Compound, Space group, Functional, Result
triclinic Ru₃As₂P₁₀, "P1, No. 1", GGA-PBEsol, vt (polycrystal) 4.386 km/s; θD from the mean sound velocity 575.5 K
Ti3SnN2, P63/mmc, r²SCAN, volume per atom 13 Å3/atom